- Ga$_{4}$Ir$_{3}$Sr [P4/mmm, no. 123]: r²SCAN Ir 5d electron count per atom (filled states) 8.2, Ir 5d-band center vs. E$_{F}$ (occupied states) -2.84 eV, Ga 4s electron count per atom (filled states) 1.1, Ga 4s-band center vs. E$_{F}$ (occupied states) -6.90 eV, Ga 4p electron count per atom (filled states) 2.0, Ga 4p-band center vs. E$_{F}$ (occupied states) -3.87 eV